Computed values

When C on Ga's site at the As core of the perfect 60° dislocation in GaAs [F4̄3m] (Burgers vector 1/2⟨110⟩, line along ⟨110⟩, glide plane (111), core structure: glide set, with a 5/7 ring and a single period, one defect per 16.0 Å of line) is calculated with DFT (r2SCAN), the distance from C to its nearest atom (at the core, charge +1) is 2.04 Å, the Löwdin charge of C (at the core, charge +1) is -0.49 e, the distance of its best site from the core's centre (charge +1) is 3.1 Å and the excess Voronoi volume of its best site in the clean core (charge +1) is -6.3 %.